{"compound": "HCN adsorbed on Ru(0001)", "method": "RPBE//rev-vdW-DF2", "remark": "the same calculation in rev-vdW-DF2 missed its lab check", "adsorption energy E_ads (negative = bound) [eV]": -1.21, "ΔEf (vs. CH4(g), NH3(g), H2(g)) [eV]": 1.99}
{"compound": "molecular O2 at an interstitial site in a-In-Zn-O (In:Zn atomic ratio 2:1)", "system": "at a site beside a void where it rests at charge 0 as a triplet O2 molecule, with O bonded to Zn at 2.33 Å, and O bonded to Zn at 2.35 Å", "method": "DD-PBE0", "remark": "a learned potential made the glass; not checked against measurements, and a related check on crystals missed; one site in one model; includes a lasting rearrangement of the glass", "effective U of the defect [eV]": 0.28}
{"compound": "gaseous FeCpEt(CO)", "system": "name: carbonyl(cyclopentadienyl)(ethyl)iron", "method": "PBE0-D3(BJ)//ωB97X-D3(BJ)", "remark": "not checked against measurements", "vertical detachment energy (VDE) of the structurally rearranged anion [eV]": 1.06}
{"compound": "CrB-type ZrAl", "space_group": "Cmcm", "method": "optB88-vdW//rev-vdW-DF2", "formation energy from the elements [eV per atom]": -0.47, "experimental value": "formation enthalpy = -85 kJ/mol, or -0.44 eV/atom"}